formula  symmetry  functional  result
triclinic C<sub>16</sub>H<sub>13</sub>BrO  P-1  r2SCAN+rVV10  mean Bader basin volume V<sub>Bader</sub> of C 10.4 Å3; mean Bader basin volume V<sub>Bader</sub> of H 6.5 Å3; mean Bader basin volume V<sub>Bader</sub> of O 18.7 Å3; mean Bader basin volume V<sub>Bader</sub> of Br 37.3 Å3
cubic MgZrPtCu  F-43m  r²SCAN  reflectivity (450 nm) 43 %; reflectivity (550 nm) 45 %; reflectivity (633 nm) 43 %; reflectivity (650 nm) 41 %
Sc9Te2  Cmc21  r²SCAN  relative change in magnetic moment per unit volumetric strain, (dM/M)/(dV/V) 1.43; inverse volume compressibility 64.4 GPa
monoclinic Pt<sub>5</sub>B<sub>2</sub>  C2/c  r²SCAN  elastic tensor component C<sub>44</sub> 56.7 GPa; elastic tensor component C<sub>55</sub> 35.7 GPa; elastic tensor component C<sub>66</sub> 54.0 GPa; elastic tensor component C<sub>15</sub> 3.3 GPa; elastic tensor component C<sub>25</sub> -6.5 GPa; elastic tensor component C<sub>35</sub> 0.6 GPa
orthorhombic Sc<sub>3</sub>Pt<sub>3</sub>Zn  Cmcm  r²SCAN  wavelength of the reflectance dip 420 nm; reflectance at the local minimum of the reflection spectrum 39 %
WN2  Fd-3m  r²SCAN  electron effective mass m<sub>n</sub>* (density of states) 0.37 m0; conduction band effective density of states N<sub>c</sub> at room temperature 5.6e+18 per cm³; energy separation to the next conduction band 0.00 eV; hole mass 0.44 m0; hole density-of-states effective mass 4.1 m0; effective density of states for holes at room temperature 2.1e+20 per cm³
orthorhombic Y<sub>3</sub>Ru<sub>8</sub>B<sub>6</sub>  Fmmm  r²SCAN  4d orbital population per Y atom (occupied states) 1.9; barycentre of the filled part of the Y 4d band referenced to the Fermi energy -2.46 eV; 4d orbital population per Ru atom (occupied states) 7.2; barycentre of the filled part of the Ru 4d band referenced to the Fermi energy -2.63 eV; 2p orbital population per B atom (occupied states) 2.3; barycentre of the filled part of the B 2p band referenced to the Fermi energy -3.67 eV
orthorhombic Nb<sub>6</sub>Mo<sub>5</sub>Ru  Immm  r²SCAN  volume per atom 16.5 Å³ per atom
trigonal Rb<sub>3</sub>TlOs<sub>2</sub>O<sub>8</sub>  P-3m1  r²SCAN  in-plane (ab) hole effective mass 26 m0; m<sub>h</sub>* (∥ c) 35 m0
hexagonal Dy<sub>3</sub>BeCrS<sub>7</sub>  P6<sub>3</sub>  r²SCAN  VB1–VB2 splitting in the spin channel of the VBM 0.00 eV
orthorhombic CsBaTiF<sub>6</sub>  Imma  r2SCAN+U shifted to the HSE06 gap  long-wavelength index of refraction 1.49; high-frequency dielectric constant ε<sub>∞</sub> 2.23; index of refraction at 589 nm 1.50; birefringence in the long-wavelength limit 0.026; birefringence value (Δn) at λ = 589 nm 0.027; constringence 72
Y2RuIr  P4/mmm  r²SCAN  4d orbital population per Y atom (occupied states) 2.1; barycentre of the filled part of the Y 4d band referenced to the Fermi energy -2.17 eV; 4d orbital population per Ru atom (occupied states) 7.5; barycentre of the filled part of the Ru 4d band referenced to the Fermi energy -1.39 eV; 5d orbital population per Ir atom (occupied states) 8.1; barycentre of the filled part of the Ir 5d band referenced to the Fermi energy -2.40 eV